We ran HSE on Sr3SeF3 (space group R-3) and found that its a-axis lattice constant is 7.305 angstrom and its lattice parameter c is 21.10 angstrom.
We ran HSE on a Ni-for-Ta substitution (Ni_Ta) (site 1 of 2) in 4Hb-TaS2 (25% Ni) and found that its net spin magnetic moment per cell is 0.828 μ_B and its highest spin moment of any atom is 0.284 μ_B.
We ran GW (G0W0@r²SCAN) on As2Se3 (space group P-3m1) and found that its theoretical energy band gap is 0.85 eV. In experiments on As2Se3 (amorphous), the optical gap is 1.8 eV (approximate).
We ran HSE on Ti3SrBa2O9 (space group Cm) and found that its theoretical widest DOS gap near the Fermi level EF is 3.577 eV and its theoretical gap between the highest occupied and lowest unoccupied levels is 3.577 eV.
When a neutral Y vacancy in YGa2Sb (space group P4/mmm) (32-atom cell) is calculated with DFT-LDA, the density of electronic states g(E) within roughly 0.4 eV on either side of the Fermi level is 0.455 states/eV per atom.
We ran GGA-PBEsol on the (100) surface plane of Cu2NiRh (space group I-4m2) (7.3 Å film) and found that its density of electronic states g(E) within roughly 0.2 eV on either side of the Fermi level is 1.223 states/eV per atom, its spin polarization P close to the Fermi level is -38.14 % and its highest spin moment of any atom is 0.579 μ_B.
When GaNi3B (space group R-3m) is calculated with r²SCAN, the density of electronic states g(E) within roughly 0.4 eV on either side of the Fermi level is 0.526 states/eV per atom.
When VGe3O8 (space group Immm) is calculated with r²SCAN, the atomic volume is 9.5 A^3/atom.
When fluorite-type Al2Pt is calculated with GAM, the density of electronic states g(E) within roughly 0.4 eV on either side of the Fermi level is 0.376 states/eV per atom.
We ran GGA-PBEsol on the (11-20) surface plane of Sn2Pt4YCa (space group P-6m2) (4.5 Å film) and found that its E_vac − EF is 3.85 eV.
We ran r²SCAN+SOC on the (100) surface plane of InPt3 (space group I4/mmm) (6.1 Å film) and found that its E_vac − EF is 5.05 eV.
When a neutral S-on-P antisite defect (S_P) in a sheet of AuPS2 (32-atom cell) is calculated with GGA-PBEsol (remark: doubtful), the E_vac − EF is 5.13 eV.
When Zr substituting for Hf (14-fold site) in Hf4O (space group Pm-3m) (1 in 32) is calculated with HSE, the density of electronic states g(E) within roughly 0.4 eV on either side of the Fermi level is 0.513 states/eV per atom.
When the (001) surface plane of BaSe3 (space group Cmcm) (5.8 Å film) is calculated with GGA-PBEsol, the E_surf is 0.22 J/m2.
We ran r²SCAN+rVV10 on a neutral Ni-site vacancy (V_Ni) in Sn2RhNiLa (space group P4/nmm) (30-atom cell) and found that its density of electronic states g(E) within roughly 0.4 eV on either side of the Fermi level is 0.545 states/eV per atom.
When a Fe-for-Al substitution (Fe_Al) (site 4 of 5) in Al5NiPt3 (space group P3m1) (1 in 20) is calculated with GGA-PBEsol, the energy of substitution is 2.16 eV.